{"formula": "α-quartz silica", "case": "C_{Si} center, growth conditions chosen to minimise the dopant's formation energy, chemical potentials of -1.89 eV (C) and -6.86 eV (Si) referenced to the elements", "xc": "r²SCAN with HSE06 band edges", "remark": "not checked against measurements", "formation energy at the VBM for charge state +2 [eV]": 0.63, "formation energy at the VBM for charge state 0 [eV]": 2.08, "formation energy at the VBM for charge state -1 [eV]": 9.80, "formation energy at the VBM for charge state -2 [eV]": 16.57, "formation energy ΔEf with the Fermi level at the center of the bandgap [eV]": 2.08}
{"formula": "nickel monosilicide (NiSi)", "sg": "Pnma", "case": "In_{Si} center, rich limits from the elemental reference phases or the onset of spontaneous vacancy formation, neglecting secondary compound phases", "xc": "PBEsol on r²SCAN geometries", "remark": "not checked against measurements", "solution energy of In under Ni-rich conditions, relative to bulk In [eV]": 0.31, "solution energy of In under Si-rich conditions, relative to bulk In [eV]": 1.49}
{"formula": "gas-phase electron-impact dissociative ionization SiF3(NiPr2) + e⁻ → NiPr2⁺ (rearranged) + SiF3 + 2e⁻", "xc": "r²SCAN-D4//ωB97X-D3(BJ)", "remark": "not checked against measurements", "0 K thermochemical threshold energy [eV]": 9.42}
{"formula": "(La_Zr, V_O) defect pair at the 180° domain wall parallel to (010) in the polar orthorhombic Pca2₁ phase of ZrO2", "case": "wall without tetragonal-mode reversal or polar-layer shift, moving with O kept inside its metal tetrahedron, one q = +1 complex per 54 Å² of wall, located at (0, 0, 0) and (-0.25, -0.25, 0.25) in the non-polar parent cell, 3-fold O site", "xc": "HSE06 on r²SCAN+rVV10 geometries", "remark": "not checked against measurements", "activation energy for motion of an equal area of pristine domain wall [eV]": 0.041}
{"formula": "perovskite SrTiO3 with 1 Hf for Ti in 4 formula units", "case": "(110) film at -2% biaxial strain, space group P1, pseudocubic axes a ≤ b", "xc": "LDA", "remark": "the same calculation in r2SCAN+rVV10 missed its lab check; for one orientation of the dopants; the cell is polar, so this may be a frozen ferroelectric's response; r2SCAN+rVV10 missed a lab check of how strain shifts anatase's soft mode; omits the quantum motion that keeps real SrTiO3 non-polar", "soft phonon frequency for polarization along a [cm-1]": 74, "soft-mode frequency along the b axis [cm-1]": 74, "soft-mode frequency (E ∥ c) [cm-1]": 74, "proportion of the ionic dielectric response along a arising from the soft phonon": 0.15, "soft-mode fraction of the ionic dielectric tensor component ε_ion,bb": 0.29, "soft-mode share of the c-axis lattice permittivity": 0.54}
{"formula": "dititanium nitride (Ti2N)", "sg": "P42/mnm", "case": "Co hopping between interstitial positions", "xc": "RPBE on r²SCAN geometries", "remark": "not checked against measurements", "Em along [001] [eV]": 0.42, "migration barrier in all three dimensions [eV]": 2.23, "dissolution energy of Co at the rate-limiting saddle point (reference: bulk cobalt) [eV]": 3.18}
{"formula": "gaseous TePhCl", "xc": "PBE0-D3(BJ)", "dipole moment [D]": 3.10, "HOMO eigenvalue [eV]": -6.23, "calculated E_gap (HOMO-LUMO) [eV]": 3.87, "zero-point vibrational energy [kJ mol⁻¹]": 240.9, "entropy at 298 K and standard pressure [J/(mol K)]": 383, "harmonic frequency of the strongest IR band [cm-1]": 760}
{"formula": "β-Si3N4", "sg": "P63/m", "case": "interstitial Pt, net spin 1 μB at charge -1 and 0 μB at charge -2", "xc": "HISS", "remark": "one charge is never the lowest (negative U); this method missed its lab check", "(-/2-) charge transition level above the VBM [eV]": 4.77, "(-/2-) charge transition level below the CBM [eV]": 1.85}
{"formula": "the aqueous cleavage of the Si-Si bond of SiH2(SiH3)-SiH3 (a cluster model of silicon) by HF2⁻ with NH4⁺", "case": "3 further explicit waters, etchant at 1 mol/L, its parts already together, associative path", "xc": "r²SCAN-D4/SMD//B3LYP-D4", "remark": "this method missed its lab check", "ΔG‡ at 25 °C (maximum rise in G from the reactants or any prior minimum) [kJ mol⁻¹]": 106.5, "log10 of the pseudo-first-order Eyring rate constant per bond in s⁻¹ at 25 °C and 1 mol/L preassociated etchant": -5.9}
{"formula": "reaction TaFCl2(g) → TaCl2(g) + F(g)", "xc": "PBE0-D3(BJ)//ωB97X-D3(BJ)", "remark": "not checked against measurements; a ground state's spin is unsure", "energy required to break the bond at T = 0 K [eV]": 6.24}
{"formula": "amorphous In-Ga-Zn oxide (In:Ga:Zn = 5:1:6)", "case": "Ga atom (neighbours O at 1.83, 1.89 and 1.89 Å; H at 1.62 Å; nearest metal Zn at 3.13 Å; 1.62 Å from the defect) at an O vacancy holding one H (charge -1; as H on metal; the missing O was bonded to 1 In, 1 Ga and 1 Zn; nearest metals Ga at 1.8 Å, Zn at 2.1 Å, In at 2.7 Å, In at 3.0 Å and Zn at 3.0 Å)", "xc": "LAK on r²SCAN geometries", "remark": "such values missed their lab check; a learned potential made the glass; it may ionize in a larger cell; metals trap two of the electrons, and in HSE06 such forms are almost never as stable as charge +1; includes a lasting rearrangement of the glass; the sign means little, as η is near 1", "⁷¹Ga quadrupole coupling C_Q (eQV_zz/h) [MHz]": 17.7, "ηQ": 0.99}
{"formula": "otherwise clean germanium(001)-2×1 with one carbon atom bonded to the first atom as its dimer partner", "case": "reaction H* + H* → H2(g) (recombinative desorption) at neighbouring atoms of two dimers in one row (Ge-H and Ge-H), 2.56 nm² surface cell", "xc": "r²SCAN+rVV10", "remark": "not checked against measurements", "net reaction energy to the desorbed, separated products [eV]": 0.89}
{"formula": "missing O atom near the interface of amorphous Al2O3 with amorphous InGa3Zn2O8", "case": "mixed Ga/Zn coordination (1 Ga, 2 Zn), 1.6 Å inside a-InGa3Zn2O8 from interface 2", "xc": "HISS", "remark": "one site in one model; one charge is only metastable; includes a wider rearrangement of the stack; a lower structure may be missing; the same calculation in HSE06 missed its lab check", "(+2/+1) charge transition level above the a-InGa3Zn2O8 VBM [eV]": 5.52}
{"formula": "β-Ga2O3", "sg": "C2/m", "case": "C on O's site next to a vacancy of O, charge +1, spin 1/2, on the O site with 3 Ga at a mean 1.91 Å and the O site with 4 Ga at a mean 2.01 Å, about Cs symmetry, nucleus: Ga with 4 O at 1.84 to 1.88 Å, 3.17 Å from the atom with the most spin", "xc": "HSE06", "remark": "this charge is never the stable one; the isotropic part lacks core polarization", "⁶⁹Ga isotropic hyperfine coupling [MHz]": -12.2, "anisotropic part (A∥ − a_iso)/2 of the ⁶⁹Ga hyperfine interaction [MHz]": 0.46}
{"formula": "a Ge dangling bond (backed by three Ge) near the interface of GeO2 on Ge(001)", "case": "1.5 Å into the Ge from interface 2", "xc": "HISS", "remark": "one site in one model; one charge is only metastable; the same calculation in HSE06 failed its lab check on Si and SiC", "ε(+1/0) − E_VBM, Ge [eV]": -0.43}
{"formula": "gas-phase dissociation 2-C4F8⁺ → CF3CFCFCF2 + F⁺", "case": "parent molecule: (E)-octafluoro-2-butene", "xc": "ωB97M-V//ωB97X-D3(BJ)", "remark": "not checked against measurements", "D(0 K) [eV]": 11.58}
{"formula": "a-Al2O3/β-Ga2O3(-201)", "case": "O atom (bonded to 3 Al at 1.74 to 1.90 Å; 2.6 Å from the defect's centre; 4.7 Å into the amorphous Al2O3 from the interface) at an O vacancy (charge +2; 5.4 Å into the amorphous Al2O3 from the interface) in a stack", "xc": "HSE06 ΔSCF", "remark": "atoms' shifts narrowly missed their lab check; one small model of the interface; the glass has partly ordered; includes a wider rearrangement of the stack; atoms move off their sites; includes this model's interface dipole", "core-level O 1s binding-energy shift (relative to the mean line inside the β-Ga2O3 without the defect) [eV]": 0.66}
{"formula": "gas-phase formation of In(C2H5)(CH3)2 and Zn(C2H5)(CH3) from In(CH3)3 and Zn(C2H5)2 via ligand exchange", "xc": "CCSD(T)//ωB97X-D3(BJ)", "remark": "not checked against measurements", "enthalpy of reaction at 298 K [kJ mol⁻¹]": -4.6}
{"formula": "a-GaZnO (Ga:Zn = 1:1)", "case": "Zn atom (bonded to 4 O at 1.92 to 2.32 Å), defect-free quenched configuration #2", "xc": "r2SCAN", "remark": "such values missed their lab check; a learned potential made the glass", "⁶⁷Zn quadrupole coupling constant (C_Q) [MHz]": 37.6, "ηQ": 0.51}
{"formula": "gas-phase reaction Se(OMe)2 + NH3 → Se(NH2)(OMe) + MeOH", "xc": "PBE0-D3(BJ)", "remark": "not checked against measurements", "reaction enthalpy at 298 K [kJ mol⁻¹]": -9.5, "ΔS(298 K, 1 bar) for the reaction [J/(mol K)]": 20}
{"formula": "bare Co(0001)", "case": "reaction C4H9S* → C4H8 + SH* at a full inhibitor layer of butanethiol (bound by BuSH → C4H9S* + ½ H2; 6.1 per nm²), 1.47 nm² cell", "xc": "rev-vdW-DF2//r²SCAN+rVV10", "remark": "r2SCAN+rVV10 missed its lab check on layers' densities and losses", "energy change of reaction, with the products still adsorbed [eV]": 0.90, "ΔEr (gaseous product desorbed) [eV]": 1.32, "energy cost of desorbing the volatile by-product [eV]": 0.42}
{"formula": "one N2 molecule on free-standing monolayer h-BN with a triangular nine-atom hole (six B and three N) whose 9 rim atoms each carry one H", "xc": "transition-state theory on RPBE-D3(0) on r²SCAN+rVV10 geometries", "remark": "not checked against measurements; a lower path may be missing; rough, by a factor of ten or more; no tunnelling", "log₁₀ of the per-pore translocation rate in s⁻¹ from gas at 25 °C and 1 bar": 6.0, "log₁₀ of the per-pore translocation rate in s⁻¹ from gas at 400 °C and 1 bar": 6.6}
{"formula": "clean (111) facet of Cu", "case": "SiH3(NSi2H6) adsorbed, 0.88 nm² supercell", "xc": "rev-vdW-DF2//r²SCAN+rVV10", "remark": "this method missed its lab check on desorption", "adsorption energy for molecular (undissociated) adsorption, negative if favorable [eV]": -0.59}
{"formula": "cation–anion co-doped tetragonal ZrO2 (P42/nmc) with Ga on 12.5% of cation sites and F on 6.25% of anion sites", "case": "cell and ions relaxed to zero stress, single Zr28Ga4O60F4 SQS cell", "xc": "HSE06 on r²SCAN+rVV10 geometries", "remark": "not checked against measurements", "calculated band gap (counting any defect levels) [eV]": 5.7}